Formula; Space group; Case; Functional; Remark; Result
B82-Zr2Al; P63/mmc; -; r2SCAN; -; "rms vibrational amplitude of zirconium along a single axis at T = 298 K 0.078 Å; rms vibrational amplitude of aluminum along a single axis at T = 298 K 0.083 Å"
Ag2AlSbS4; P1; -; r2SCAN; signs depend on the cell's orientation; "piezoelectric charge coefficient d11 -15.4 pC/N; piezoelectric charge coefficient d12 1.0 pC/N; piezoelectric charge coefficient d13 1.6 pC/N; piezoelectric charge coefficient d14 12.2 pC/N; piezoelectric charge coefficient d15 -1.3 pC/N; piezoelectric charge coefficient d16 -11.2 pC/N"
BaMo2O5(SeO3)2; Cmc21; -; r2SCAN; -; "largest longitudinal piezoelectric stress constant 0.33 C/m²; effective d33 along the optimum direction 5.6 pC/N; largest shear component of the piezoelectric strain tensor 10.7 pC/N; absolute hydrostatic piezoelectric constant dh 4.0 pC/N; maximum longitudinal piezoelectric voltage coefficient g33* 60.0 mV m/N; largest squared thickness coupling factor 1.6 %"
potassium manganese telluride (K2MnTe2); Ibam; calculated at 300 K; r²SCAN+rVV10; -; "lattice thermal conductivity (kL) 1.0 W m-1 K-1; isotope-pure lattice thermal conductivity (LTC) 1.1 W m-1 K-1; lattice thermal conductivity at a grain size of 100 nm 0.75 W m-1 K-1; phonon thermal diffusivity Dph 0.92 mm²/s; CV 1.14 MJ/(m³ K); anharmonic linewidth/frequency (heat-capacity-weighted, %) 3.1"
intermetallic PrCuAl3; I4mm; -; r2SCAN; -; "percent change in lattice parameter a per 1% change in volume 0.33; linear strain along c (%) per 1% increase in volume 0.33"
Rb2(H3PO4)(SeO4); Pc; holes; r²SCAN+SOC; The holes are so heavy that they may hop rather than move in bands, which the calculation assumes; "peak thermoelectric power factor per relaxation time at 300 K 4.5 ×10¹⁰ W/(m K² s); peak thermoelectric power factor per relaxation time at 600 K 4.1 ×10¹⁰ W/(m K² s); peak thermoelectric power factor per relaxation time at 900 K 3.5 ×10¹⁰ W/(m K² s)"
LiSr2SiO4F; P21/m; conduction-band electrons; HSE06+SOC; -; "absolute Seebeck coefficient S(T = 600 K) at doping level N = 1e+18 cm⁻³ -486 μV K⁻¹; absolute Seebeck coefficient S(T = 600 K) at doping level N = 1e+19 cm⁻³ -291 μV K⁻¹; absolute Seebeck coefficient S(T = 600 K) at doping level N = 1e+20 cm⁻³ -119 μV K⁻¹"
CuB2S4O16; P-1; -; r2SCAN; -; "average frequency weighted by the Cu partial VDOS 194 cm^-1; average frequency weighted by the B partial VDOS 816 cm^-1; average frequency weighted by the S partial VDOS 688 cm^-1; average frequency weighted by the O partial VDOS 552 cm^-1"